Computed values

Compound, Case, Method, Remark, Result
gas-phase reaction ZrCl4 + H2O → ZrCl3(OH) + HCl, -, r2SCAN-D4//PBE0-D3(BJ), not checked against measurements, ΔH_rxn at 298 K 15.5 kJ/mol
amorphous InGaZnO4 of low density (5.24 g/cm³), "In atom (bonded to 5 O at 2.09 to 2.17 Å), defect-free, quenched sample 3", r2SCAN with semicore states, "such values missed their lab check, which had only other elements; a learned potential made the glass", C_Q(¹¹⁵In) 284 MHz
gas-phase reaction NCCHO → NCCO + H, -, a collision-limit estimate on r2SCAN-D4//PBE0-D3(BJ) with Lindemann falloff, not checked against measurements, "upper bound on the rate constant as log10(k/s⁻¹), 300 °C, 100 Pa N₂ -18.1"
gaseous Ga(C5Me5), name: (pentamethylcyclopentadienyl)gallium, ωB97M-V//ωB97X-D3(BJ), not checked against measurements; a structure keeps a stray imaginary mode, IP_ad 7.16 eV
amorphous Ga-Zn oxide (Ga:Zn = 5:1), "O atom (bonded to 3 Ga; 2.85 Å from the defect) at an O vacancy holding two H (charge 0; as two H on metals; the missing O was bonded to 3 Ga; nearest metals Ga at 1.6 Å, Ga at 2.0 Å, Ga at 2.1 Å, Ga at 3.5 Å and Ga at 3.5 Å)", HSE06 on r2SCAN geometries, such values missed their lab check; a learned potential made the glass, C_Q(¹⁷O) 5.47 MHz
"substrate-free Hf₀.₅Zr₀.₅O₂ film 8 cation layers thick, cut parallel to the (1̄01) plane of the monoclinic P21/c crystal", "Hf/Zr alternating plane by plane, after adsorption of 4 H₂O per side per 35 Å² cell", r2SCAN+rVV10, not checked against measurements, "average Bader charge per cation in cation layer 1 from each surface, both sides averaged 2.68 e; average Bader charge per cation in cation layer 2 from each surface, both sides averaged 2.66 e; average Bader charge per cation in cation layer 3 from each surface, both sides averaged 2.66 e; average Bader charge per cation in cation layer 4 from each surface, both sides averaged 2.66 e"
the reaction tmm* → CH2C(CH)CH2* + H* on Mo(111), tmm: trimethylenemethane, RPBE//rev-vdW-DF2, not checked against measurements, ΔrE for separately adsorbed species 0.12 eV
gaseous GaMe(OSiMe3), name: methyl(trimethylsiloxo)gallium, r2SCAN-D4//ωB97X-D3(BJ), not checked against measurements, vertical IP 7.48 eV; IP_ad 6.40 eV; EA (vertical) 1.00 eV; AEA 1.48 eV; E(neutral) − E(anion) at the anion's equilibrium geometry 1.82 eV